Simulation summary

| compound | space group | case | theory | result |
|---|---|---|---|---|
| tetragonal Ti4SrBa3O12 | I4mm | - | r²SCAN | formation enthalpy -3.41 eV per atom |
| rhombohedral VGaO2 | R-3m | neutral Vac_O defect, under oxygen-rich conditions | r²SCAN | defect formation enthalpy ΔHf 4.72 eV |
| monoclinic CuLuSe2 (100) surface | C2/m | - | r²SCAN | E_vac − E_VBM 5.13 eV |
| tetragonal TiAlBiPbO6 | P4_2/m | - | PBEsol | compression modulus 70 GPa |
| tetragonal Al2CdTe4 | I-42m | carriers: holes | HSE06 | mh* in the lightest direction (HSE06) 0.46 m0; HSE06 hole effective mass along the heaviest direction 0.81 m0; assured m*_DOS,h (HSE06) 0.45 m0; valence band complexity factor Nv*K* from HSE06 0.8; assured hole Fermi surface complexity factor (HSE06) 0.8; HSE06 minimum direct VB1–VB2 splitting near the VBM 0.13 eV |
| trigonal iridium ditelluride (IrTe2) | P-3m1 | - | r²SCAN | magnetization M 0.00 μ_B/atom |
| cubic LiGeSi7 | P-43m | - | HSE06 | formation enthalpy 0.10 eV per atom |
| Co4Ge3As | Pm | - | r²SCAN | volume per atom 13.0 Å³/atom |